Calculated properties

Formula & Space group & Case & Method & Remark & Result \\
\hline
TiN(311) surface & Fm$\bar{3}$m & N termination, Ti site 0.54 Å deeper than the outermost atom, 15.3 Å slab with Ti-terminated back face, cleaved at a 0.64 Å interplanar gap, geometry optimized with 1×1 periodicity & r2SCAN & r2SCAN probably overstates the clean faces' magnetism & out-of-plane displacement Δz from the bulk site (positive outward) -0.10 angstrom; lateral atomic relaxation from the bulk-truncated position 0.08 angstrom; QTAIM atomic charge 1.95 e; shortest Ti-N interatomic distance 1.909 angstrom; atomic magnetic moment 0.00 Bohr magnetons \\
amorphous form of InGaZnO$_{4}$ & - & Ga atom (bonded to 5 O; 3.71 Å from the defect) at interstitial H (charge -1; as H on metal; nearest metals Zn at 1.7 Å, Zn at 1.7 Å, In at 2.6 Å, Ga at 3.3 Å and Zn at 3.3 Å) & r2SCAN & such values missed their lab check; a learned potential made the glass; usually not the lowest form at this charge & gallium-71 quadrupolar coupling C_Q 9.7 MHz; asymmetry parameter η of the electric field gradient tensor 0.80 \\
gas-phase reaction AgEt → AgH + C2H4 & - & - & CCSD(T)//PBE0-D3(BJ) & not checked against measurements & single-step barrier height in enthalpy at 298 K 228.4 kJ mol⁻¹ \\
wurtzite AlN co-doped with Mg (25% of cation sites) and Ta (12.5% of cation sites) & - & (0001) film, +3% biaxial strain, one Al$_{30}$Mg$_{12}$Ta$_{6}$N$_{48}$ SQS & r2SCAN & the same calculation in r2SCAN+rVV10 missed its lab check; functionals disagree widely & electromechanical coupling factor kt² 38.4 % \\
substitutional W on the Se site in freestanding 2H-WSe$_{2}$ monolayer & - & - & dielectric-dependent range-separated hybrid r2SCAN & such values missed their lab check & (+2/+1) level relative to the valence band maximum -0.18 eV; (+2/+1) level's depth below the conduction band minimum 2.76 eV; (+2/+1) charge transition level relative to the vacuum level -5.95 eV; (+1/0) level relative to the valence band maximum 0.96 eV; (+1/0) level's depth below the conduction band minimum 1.61 eV; (+1/0) charge transition level relative to the vacuum level -4.80 eV \\
wurtzite AlN(0001) film sandwiched between Si-terminated CoSi$_{2}$(001) electrodes under short-circuit conditions & - & 8 cation layers thick, fluorite-structure CoSi$_{2}$ strained to match the film, single domain with abrupt interfaces & PBEsol on r2SCAN+rVV10 geometries & the same calculation in r2SCAN+rVV10 missed its lab check; an electrode reconstructed; includes any change in the interface's bonding & change in electron barrier height on polarisation reversal (pointing away from the electrode minus towards it) -1.07 eV \\
RuAl & Pm-3m & Al on Ru's site & LAK + defect scattering theory & not checked against measurements & dρ_0/dc (c → 0) 7.13 μΩ cm per at.% \\
acid dissociation [Cu(OH)(H2O)5]²⁺ ⇌ [CuO(H2O)4]⁺ + H2O + H⁺ in water & - & - & ωB97M-V/C-PCM//B3LYP-D4 with no outer waters and a literature proton hydration energy & the same calculation in ωB97M-V/SMD missed its lab check; a ligand is largely a radical, so the oxidation state is only formal & pK_a at 25 °C -6.0 \\